DFT results

SrCaPtCuAl4 (Pm, No. 6) by BEEF-vdW (remark: doubtful: it includes the strain energy of another functional's geometry) -> energy of mixing ΔE_mix (reference states: Sr2PtCuAl4 and Ca2PtCuAl4, both in space group Amm2) 8.061 meV/atom